First-principles data

Q: What does r2SCAN+rVV10 give for Nb9IrSe20 in P-1?
A: The volume is 22.3 Å³/atom.